Simulation summary

PBEsol ΔSCF on r²SCAN+rVV10 geometries run on bare Rh(111), O atom (bonded to H and Si, and to Rh of the surface) of intact adsorbed SiMe3(OH), coverage 1.01 per nm² (remark: its lab check passed, but had no case like this) finished: EB(O 1s) (EF = 0, calibrated to one experimental line) = 532.22 eV
HSE06 ΔSCF on r²SCAN+rVV10 geometries run on α-cristobalite SiO2(101) with 4.9 Q³ silanols/nm², O atom (in C4H13N2O3Si; bonded to O and Si) of the adsorbed product of the step O-SiH(NMe2)2* + O3 → O-Si(NMe2)2(OOOH)* (earlier: SiH(NMe2)3 binds at O-H and loses NMe2 as HNMe2), at a coverage of 0.61/nm² (remark: its lab check passed, but had no case like this; the product may have lower forms; less sure, as electrons probably drifted into a level that the hole pulls down) finished: BE(O 1s) relative to E_vac of the surface prior to adsorption (single-line experimental calibration) = 538.74 eV, binding energy offset of the oxygen 1s photoemission peak from the substrate's own peak = 0.79 eV
r²SCAN ΔSCF on r²SCAN+rVV10 geometries run on bare hexagonal La2O3(0001), O atom (in CHO2; bonded to C, and to 2 La of the surface) of reacted HCOOH (split into CHO2 (on La) and H (on O)), coverage 0.83 per nm² (remark: its lab check passed, but had no case like this; other products may be lower; a little less sure, as it converged slowly) finished: BE(O 1s) relative to E_vac of the surface prior to adsorption (single-line experimental calibration) = 536.33 eV
r²SCAN ΔSCF on r²SCAN+rVV10 geometries run on surface-hydroxylated m-HfO2(001) (7.6 OH_br/nm²), surface O atom (bonded to 2 Hf, and to Hf of the adsorbate; 0.1 Å below the adsorbate-free surface's top heavy atom; O-Hf 2.07 to 2.14 Å, O-adsorbate Hf 2.02 Å; one of 2 alike) beside the adsorbed product of the step O-H* + (O)2Hf(NEtMe)2* → (O)3Hf(NEtMe)* + HNEtMe (earlier: Hf(NEtMe)4 binds at O-H and loses NEtMe as HNEtMe, then the grafted group loses NEtMe as HNEtMe to another O-H), at a coverage of 0.95/nm² (remark: its lab check passed, but had no case like this; the product may have lower forms) finished: BE(O 1s) relative to E_vac of the surface prior to adsorption (single-line experimental calibration) = 535.06 eV, binding energy offset of the oxygen 1s photoemission peak from the substrate's own peak = -0.24 eV, initial-state component of the O 1s binding energy shift with respect to the substrate line = -0.36 eV, ΔBE_final(O 1s) vs. substrate peak = 0.12 eV
r²SCAN ΔSCF on r²SCAN+rVV10 geometries run on (2×2) adatom and rest-atom reconstruction of bare Si(111), O atom (in C2H4O2; bonded to C, and to Si of the surface) of reacted acetic acid (inserted into a surface Si-Si bond), at a coverage of 0.65/nm² (remark: the real surface's full reconstruction is left out; other products may be lower) finished: BE(O 1s) relative to E_vac of the surface prior to adsorption (single-line experimental calibration) = 536.16 eV
HSE06 ΔSCF on r²SCAN+rVV10 geometries run on bare α-Al2O3(1-102), surface O atom (bonded to H and 3 Al; donating an H bond to F; 0.2 Å above the adsorbate-free surface's top heavy atom) beside reacted HF (split into F (on Al) and H (on O)), coverage 0.82 per nm² (remark: its lab check passed, but had no case like this; other products may be lower) finished: BE(O 1s) relative to E_vac of the surface prior to adsorption (single-line experimental calibration) = 537.88 eV, binding energy offset of the oxygen 1s photoemission peak from the substrate's own peak = 1.98 eV
HSE06 ΔSCF on r²SCAN+rVV10 geometries run on surface-hydroxylated m-ZrO2(-111) (4.5 OH_br/nm²), surface O atom (bonded to H and Zr, and to Hf of the adsorbate; 0.9 Å above the adsorbate-free surface's top heavy atom) beside intact adsorbed HfCp2Cl2, at a coverage of 0.75/nm² (remark: its lab check passed, but had no case like this; partly dissociated, with a bond stretched by over 18%; at best metastable, as a reacted form is lower; a bond of the surface opens) finished: BE(O 1s) relative to E_vac of the surface prior to adsorption (single-line experimental calibration) = 536.29 eV, binding energy offset of the oxygen 1s photoemission peak from the substrate's own peak = 1.66 eV
PBEsol ΔSCF on r²SCAN+rVV10 geometries run on F-covered anatase TiO2(101) surface with 5.2 nm⁻² terminal and 5.2 nm⁻² bridging F, O atom (bonded to H and C, and to Ti of the surface; donating an H bond to F) of intact adsorbed acetylacetone (enol), at a coverage of 0.86/nm² (remark: its lab check passed, but had no case like this; a bond of the surface opens) finished: BE(O 1s) relative to E_vac of the surface prior to adsorption (single-line experimental calibration) = 540.42 eV, binding energy offset of the oxygen 1s photoemission peak from the substrate's own peak = 3.16 eV
PBEsol ΔSCF on r²SCAN+rVV10 geometries run on bare Pd(111), O atom (in CO; bonded to C) of reacted Mo(CO)6 (split into C5MoO5 (on Pd) and CO (on Pd)), coverage 0.95 per nm² (remark: its lab check passed, but had no case like this; other products may be lower) finished: EB(O 1s) (EF = 0, calibrated to one experimental line) = 530.83 eV
PBEsol ΔSCF on r²SCAN+rVV10 geometries run on hydroxylated (0001) surface of wurtzite ZnO with 5.6 bridging OH groups per nm², surface O atom (bonded to 2 Zn, and to Sn of the adsorbate; 0.2 Å above the adsorbate-free surface's top heavy atom) beside the adsorbed product of the step O-H* + Sn(iPr)(NMe2)3 → O-Sn(iPr)(NMe2)2* + HNMe2, at a coverage of 0.92/nm² (remark: its lab check passed, but had no case like this; the slab has an unscreened polarization field; the slab's own field lowers the top's lines by roughly 0.2 eV against the substrate's; the product may have lower forms) finished: BE(O 1s) relative to E_vac of the surface prior to adsorption (single-line experimental calibration) = 532.51 eV, binding energy offset of the oxygen 1s photoemission peak from the substrate's own peak = -1.02 eV
LAK ΔSCF on r²SCAN geometries run on amorphous SiO2 between Mo(110) electrodes with 1.8 more O per nm², O atom (bonded to 2 Si at 1.64 to 1.66 Å with an angle of 123°; 2.8 Å from the defect's centre; 3.2 Å into the amorphous SiO2 from the electrode's outer plane) at N on O's site (1.5 Å outside the electrode's outer plane) in a stack (remark: atoms' shifts narrowly missed their lab check; one small model of the interface; the stack has a lower, rebuilt form; the oxide's binding energies are probably too high) finished: O 1s core-electron binding energy (CEBE) from the Fermi level, with one-line calibration to experiment = 531.92 eV
PBEsol ΔSCF on r²SCAN+rVV10 geometries run on SnO2(110) (rutile), hydroxylated, with 4.7 terminal OH/nm² and 4.7 bridging OH/nm², surface O atom (bonded to Sn, and to Sn of the adsorbate; accepting an H bond from O; level with the adsorbate-free surface's top heavy atom) beside the adsorbed product of the step (O)2Sn(NMe2)2* + H2O → (O)2Sn(NMe2)(OH)* + HNMe2 (earlier: Sn(NMe2)4 binds at O-H and loses NMe2 as HNMe2, then the grafted group loses NMe2 as HNMe2 to another O-H), at a coverage of 0.78/nm² (remark: its lab check passed, but had no case like this; one NMe2 had taken a further hydrogen beforehand, which the equation doesn't show; the product may have lower forms) finished: BE(O 1s) relative to E_vac of the surface prior to adsorption (single-line experimental calibration) = 535.33 eV, binding energy offset of the oxygen 1s photoemission peak from the substrate's own peak = -0.61 eV
PBEsol ΔSCF on r²SCAN+rVV10 geometries run on clean Cu(100), O atom (in C5MoO5; bonded to C; one of 5 alike) of reacted Mo(CO)6 (split into C5MoO5 (on Cu) and CO (on Cu)), at a coverage of 0.99/nm² (remark: its lab check passed, but had no case like this; other products may be lower) finished: EB(O 1s) (EF = 0, calibrated to one experimental line) = 532.15 eV
PBEsol ΔSCF on r²SCAN geometries run on monoclinic HfO2(001) sandwiched between Ti3AlC(001) electrodes, O atom (bonded to 2 Hf at 1.92 to 2.12 Å and 1 Mg at 1.95 Å; bonded to the added Mg; 3.4 Å into the monoclinic HfO2(001) from the electrode's outer plane) at Mg on Hf's site (2.9 Å into the monoclinic HfO2(001) from the electrode's outer plane) in a stack (remark: atoms' shifts narrowly missed their lab check; one small model of the interface; the stack's own moments are left out; the oxide's binding energies are probably too high) finished: O 1s core-electron binding energy (CEBE) from the Fermi level, with one-line calibration to experiment = 531.12 eV
HSE06 ΔSCF on r²SCAN+rVV10 geometries run on am-InGaZnO4 with a surface OH concentration of 6.9 per nm², O atom (in C4H13N2OZr; bonded to H and Zr; accepting an H bond from O) of the adsorbed product of the step O-Zr(NMe2)3* + H2O → O-Zr(NMe2)2(OH)* + HNMe2 (earlier: Zr(NMe2)4 binds at O-H and loses NMe2 as HNMe2), at a coverage of 0.86/nm² (remark: its lab check passed, but had no case like this; one small patch, and a learned potential made the glass; the surface is metastable, as it has a lower form; the product may have lower forms) finished: BE(O 1s) relative to E_vac of the surface prior to adsorption (single-line experimental calibration) = 536.03 eV, binding energy offset of the oxygen 1s photoemission peak from the substrate's own peak = 1.50 eV
r²SCAN ΔSCF on r²SCAN+rVV10 geometries run on (010) β-Ga2O3 hydroxylated to 5.8 bridging and 5.8 terminal OH/nm², surface O atom (bonded to 2 Ga, and to Ti of the adsorbate; 1.8 Å below the adsorbate-free surface's top heavy atom) beside the adsorbed product of the step O-H* + TiCl4 → O-TiCl3* + HCl, at a coverage of 0.73/nm² (remark: its lab check passed, but had no case like this; the product may have lower forms) finished: BE(O 1s) relative to E_vac of the surface prior to adsorption (single-line experimental calibration) = 535.99 eV, binding energy offset of the oxygen 1s photoemission peak from the substrate's own peak = 0.25 eV, initial-state component of the O 1s binding energy shift with respect to the substrate line = 0.54 eV, ΔBE_final(O 1s) vs. substrate peak = -0.29 eV
HSE06 ΔSCF on r²SCAN+rVV10 geometries run on hydroxylated bixbyite In2O3(111), with 3.4 bridging OH per nm², O atom (in C2H3O2; bonded to C, and to In of the surface) of reacted acetic acid (split into C2H3O2 (on In) and H (on O)), coverage 0.56 per nm² (remark: other products may be lower) finished: BE(O 1s) relative to E_vac of the surface prior to adsorption (single-line experimental calibration) = 536.11 eV, binding energy offset of the oxygen 1s photoemission peak from the substrate's own peak = 2.29 eV
PBEsol ΔSCF on r²SCAN+rVV10 geometries run on clean (10-10) surface of β-Si3N4, O atom (bonded to C) of intact adsorbed CO, at a coverage of 0.76/nm² (remark: its lab check passed, but had no case like this; a bond of the surface opens; less sure, as electrons probably drifted into a level that the hole pulls down) finished: BE(O 1s) relative to E_vac of the surface prior to adsorption (single-line experimental calibration) = 537.09 eV
r²SCAN ΔSCF run on W(110)–amorphous SiO2–W(110) junction with O added at an areal density of 1.8 nm⁻², O atom (bonded to 1 Si at 1.64 Å and 2 W at 2.07 to 2.20 Å; 2.5 Å from the defect's centre; 1.6 Å into the amorphous SiO2 from the electrode's outer plane) at a W vacancy (in the electrode's outer plane) in a stack (remark: atoms' shifts narrowly missed their lab check; one small model of the interface; the stack has a lower, rebuilt form; the oxide's binding energies are probably too high) finished: O 1s core-electron binding energy (CEBE) from the Fermi level, with one-line calibration to experiment = 531.44 eV
HSE06 ΔSCF on r²SCAN+rVV10 geometries run on clean (110) surface of InAs, O atom (in CH3O; bonded to C, and to In of the surface) of the adsorbed product of the step MeOH → OMe* + H* (MeOH dissociates at a bond to H), at a coverage of 0.64/nm² (remark: its lab check passed, but had no case like this; the product may have lower forms) finished: BE(O 1s) relative to E_vac of the surface prior to adsorption (single-line experimental calibration) = 534.35 eV
RPBE ΔSCF on r²SCAN+rVV10 geometries run on clean Mo(110), O atom (bonded to P, and to 2 Mo of the surface) of intact adsorbed BuPO3H2, at a coverage of 0.65/nm² (remark: its lab check passed, but had no case like this) finished: EB(O 1s) (EF = 0, calibrated to one experimental line) = 532.31 eV
LAK ΔSCF on r²SCAN geometries run on amorphous ZrO2 capacitor with TiN(001) electrodes and 5.2 excess O atoms per nm², O atom (bonded to 2 Zr at 1.96 to 2.11 Å with an angle of 120°; 1.4 Å from the defect's centre; 4.3 Å into the amorphous ZrO2 from the electrode's outer plane) at an O vacancy (4.1 Å into the amorphous ZrO2 from the electrode's outer plane) in a stack (remark: atoms' shifts narrowly missed their lab check; one small model of the interface; includes a wider rearrangement of the stack; atoms move off their sites; a lower structure may be missing; the oxide's binding energies are probably too high) finished: O 1s core-electron binding energy (CEBE) from the Fermi level, with one-line calibration to experiment = 530.27 eV
PBEsol ΔSCF on r²SCAN+rVV10 geometries run on clean Co(0001), O atom (in C4O4W; bonded to C, and to Co of the surface) of the adsorbed product of the step W(CO)5* → W(CO)4* + CO* (earlier: W(CO)6 dissociates at its bond to CO), at a coverage of 1.19/nm² (remark: its lab check passed, but had no case like this; the product may have lower forms) finished: EB(O 1s) (EF = 0, calibrated to one experimental line) = 531.13 eV
r²SCAN ΔSCF on r²SCAN+rVV10 geometries run on amorphous Ta2O5 with 4.7 OH per nm², surface O atom (bonded to Ta, and to Al of the adsorbate; 1.2 Å below the adsorbate-free surface's top heavy atom) beside the adsorbed product of the step O-AlEt2* + H2O → O-AlEt(OH)* + C2H6 (earlier: AlEt3 monomer binds at O-H and loses Et as C2H6), coverage 0.79 per nm² (remark: its lab check passed, but had no case like this; one small patch, and a learned potential made the glass; the surface is metastable, as it has a lower form; the product may have lower forms) finished: BE(O 1s) relative to E_vac of the surface prior to adsorption (single-line experimental calibration) = 534.66 eV, binding energy offset of the oxygen 1s photoemission peak from the substrate's own peak = -0.57 eV, initial-state component of the O 1s binding energy shift with respect to the substrate line = -0.87 eV, ΔBE_final(O 1s) vs. substrate peak = 0.30 eV